Calculated properties

## KTlAu2I4 (space group I222)
MN12-SX results
theoretical band gap: 3.37 eV

## La3Ag3Si2Ge (space group P-62m, No. 189), cell parameters taken from Gd3Ag3Si2Ge
GGA-PBEsol results
bulk modulus: 123 GPa

## CrIrGa (space group P3m1, No. 156)
r²SCAN results
density of states within about 0.2 eV of the Fermi level: 0.563 states/eV per atom
spin polarisation near the Fermi level: 69.55 %
shear modulus (Hill average): 59.46 GPa
Young's modulus (Hill average): 161.0 GPa
elastic constant C11: 306.0 GPa
elastic constant C12: 170.6 GPa

## ordered SrAuIn0.5Ga2.5 (space group C2, No. 5), cell parameters taken from Sr2Zn2InGa5
LDA results
density of states within about 0.2 eV of the Fermi level: 0.379 states/eV per atom